First-principles data

Compound & Space group & Theory & Result \\
\hline
monoclinic Y₆Si₂AsTe₃ & C2/m & r2SCAN+rVV10 & mean Bader charge (Y) 1.74 e; mean Bader charge (Si) -2.14 e; mean Bader charge (As) -1.92 e; mean Bader charge (Te) -1.41 e \\
monoclinic Na₂LaBiS₄ & P2/m & r2SCAN shifted to the HSE06 gap+SOC & refractive index at 589 nm (nearly perpendicular to the bc plane) 2.74; refractive index at 589 nm (at 5° from c) 2.99; refractive index at 589 nm (along b) 3.06 \\
tetragonal Ba₂Ag₄GaSn₃ & P-4m2 & r2SCAN & elastic constant (C11) 89.1 GPa; elastic constant (C12) 25.5 GPa; elastic constant (C13) 45.5 GPa; elastic constant (C33) 79.6 GPa; elastic constant (C44) 21.4 GPa; elastic constant (C66) 17.6 GPa \\
tetragonal Ba₂PtCu₃Sb₄ & P-4m2 & r2SCAN & interband ε2 (3 eV) 11; interband ε2 (5 eV) 8.0 \\
monoclinic C₂H₁₀GaN & C2/c & r2SCAN+rVV10 & mean electron effective mass 1.00 m_e \\
hexagonal Mo₂Rh₃Pt₃ & P-6m2 & r2SCAN & formation energy -0.2 eV/atom \\
monoclinic MnSiS₄ & C2/m & r2SCAN+rVV10 & electrons per atom (filled shells, Mn 3d) 5.3; band centre from the valence band top (filled shells, Mn 3d) -3.44 eV; electrons per atom (filled shells, Si 3p) 2.3; electrons per atom (filled shells, S 3p) 4.5; band centre from the valence band top (filled shells, S 3p) -3.02 eV \\
hexagonal ZrV₂B₆ & P6/mmm & r2SCAN & absorption of a small sphere in water (400 to 700 nm) 16 μm²/μm³; absorption of a small sphere in water (700 to 1350 nm) 4.9 μm²/μm³ \\
AgBiPtS3 & P212121 & r2SCAN & energy above hull 12 meV/atom; cohesive energy 3.67 eV/atom; density 7.68 g/cm³; formation energy with spin-orbit coupling -0.333 eV/atom \\
tetragonal Ta₂Pd₉Al & P4/mmm & r2SCAN & nearest neighbours (Ta–Pd) 2.70 Å; nearest neighbours (Pd–Pd) 2.75 Å; nearest neighbours (Pd–Al) 2.77 Å \\
orthorhombic NiSn₄ & Fddd & r2SCAN & width of hyperbolic range 0.00 eV; mean interband ε2 from 800 to 2500 nm 48 \\
triclinic C₁₆H₁₀BrF₃N₂O & P-1 & r2SCAN+rVV10 & hole mass (at 2° from b) 8.8 m_e; hole mass (at 9° from a) 46 m_e \\